Computed values

- rhombohedral ordered In0.6Ga0.4As0.2Sb0.8 (R3m): PET-OMAD-S (machine-learned potential) lowest zone-center optical phonon frequency (negative if imaginary) 26.72 cm⁻¹
- orthorhombic YMgNO (Pca21): SevenNet-0 (machine-learned potential) lowest zone-center optical phonon frequency (negative if imaginary) 131.8 cm⁻¹
- orthorhombic Cd12RbCs2As9 (Cmmm): PET-MAD-S 1.6 (machine-learned potential) lowest zone-center optical phonon frequency (negative if imaginary) 34.98 cm⁻¹
- cubic germanium (Ia-3): PBEsol lowest zone-center optical phonon frequency (negative if imaginary) 72.11 cm⁻¹
- monoclinic HgZn2P6F6 (C2/m): rVV10 lowest zone-center optical phonon frequency (negative if imaginary) -52.25 cm⁻¹
- tetragonal Pd3Y2Zn (P4/mmm): PET-OMat-S (machine-learned potential) lowest zone-center optical phonon frequency (negative if imaginary) 60.32 cm⁻¹
- hexagonal IrCoTa (P63/mmc): HISS lowest zone-center optical phonon frequency (negative if imaginary) 120.7 cm⁻¹
- Hf3Rh2PdAl3 (P-62m): PET-OMat-S (machine-learned potential) lowest zone-center optical phonon frequency (negative if imaginary) 86.55 cm⁻¹
- hexagonal Sn2InNi3 (P6/mmm): MACE-MPA-0 (machine-learned potential) lowest zone-center optical phonon frequency (negative if imaginary) 68.21 cm⁻¹
- hexagonal Pd3V (P63/mmc): PBEsol lowest zone-center optical phonon frequency (negative if imaginary) 68.67 cm⁻¹
- Bi2O2ClBr, sheet: SevenNet-l3i5+D3(BJ) (machine-learned potential) lowest zone-center optical phonon frequency (negative if imaginary) 64.57 cm⁻¹
- tetragonal GaMoZr4 (P4/mcc): PBEsol lowest zone-center optical phonon frequency (negative if imaginary) 25.68 cm⁻¹
- rhombohedral Ti2SnSrO6 (R3): PBEsol lowest zone-center optical phonon frequency (negative if imaginary) 124.9 cm⁻¹, direction-averaged optical dielectric constant 5.714, directionally averaged long-wavelength refractive index 2.390, optical birefringence (extraordinary minus ordinary) -0.231
- monoclinic Pd2Co5 (C2/m): EAM (force field) lowest zone-center optical phonon frequency (negative if imaginary) 103.2 cm⁻¹
- nickeline (nickel arsenide), biaxially strained by +2.25% in the (0001) plane, cell otherwise fixed: CHGNet 0.3.0 (machine-learned potential) lowest zone-center optical phonon frequency (negative if imaginary) -74.05 cm⁻¹
- cubic SnAu3 (Fm-3m): r2SCAN lowest zone-center optical phonon frequency (negative if imaginary) 74.20 cm⁻¹
- CdZn3SiO6 (R3m): SevenNet-l3i5 (machine-learned potential) lowest zone-center optical phonon frequency (negative if imaginary) -186.3 cm⁻¹
- orthorhombic VCs3O2S2 (Imm2): PET-MAD-S 1.6 (machine-learned potential) lowest zone-center optical phonon frequency (negative if imaginary) -34.61 cm⁻¹
- tetragonal ordered Ba0.25Ca0.75MgBiH (I4mm): PBEsol lowest zone-center optical phonon frequency (negative if imaginary) 47.60 cm⁻¹
- hexagonal SnPdNiSr (P-6m2): SevenNet-0 (machine-learned potential) lowest zone-center optical phonon frequency (negative if imaginary) 38.94 cm⁻¹
- tetragonal PtMoTa2 (P4/mmm): MACE-MPA-0 (machine-learned potential) lowest zone-center optical phonon frequency (negative if imaginary) 69.68 cm⁻¹
- monoclinic InRuSe4 (P21/c): MACE-MPA-0 (machine-learned potential) (remark: doubtful: it relaxed to a cell whose proportions differ from the given one's by over 8%) lowest zone-center optical phonon frequency (negative if imaginary) 37.74 cm⁻¹
- GaBPAs (R3m), -1.2% biaxial strain in the (0001) plane: PBEsol lowest zone-center optical phonon frequency (negative if imaginary) 96.90 cm⁻¹
- trigonal BeMg5S3Se3 (P3m1): PET-MAD-S 1.6 (machine-learned potential) lowest zone-center optical phonon frequency (negative if imaginary) 34.45 cm⁻¹
- monoclinic C3H3IN2O3 (P21/m), pressurized to 1.5 GPa: rVV10 lowest zone-center optical phonon frequency (negative if imaginary) 45.57 cm⁻¹
- orthorhombic Bi2PbCa4O2 (Pmm2): PBEsol (remark: doubtful: two programs disagree under PBEsol) lowest zone-center optical phonon frequency (negative if imaginary) 36.42 cm⁻¹
- monoclinic tetrafluorobenzene (P21/c), pressurized to 6 GPa: r2SCAN+D3(BJ) lowest zone-center optical phonon frequency (negative if imaginary) 65.96 cm⁻¹
- monoclinic Sn2TiTaSe8 (C2/m): PET-OMat-S (machine-learned potential) lowest zone-center optical phonon frequency (negative if imaginary) -87.93 cm⁻¹
- Sn2GeSe6 (P-3m1): rev-vdW-DF2 lowest zone-center optical phonon frequency (negative if imaginary) 18.44 cm⁻¹
- Ti2TaNbNi2Al10 (I4/mmm): MACE-MPA-0 (machine-learned potential) lowest zone-center optical phonon frequency (negative if imaginary) 37.64 cm⁻¹
- orthorhombic Pd4Pt3Fe4Mn (Pmmm): PBEsol (remark: not the ground state; doubtful: it relaxed to a cell whose proportions differ from the given one's by over 8%) lowest zone-center optical phonon frequency (negative if imaginary) 65.21 cm⁻¹
- Al5As4Sb (I-4): PET-MAD-S 1.6 (machine-learned potential) lowest zone-center optical phonon frequency (negative if imaginary) 101.7 cm⁻¹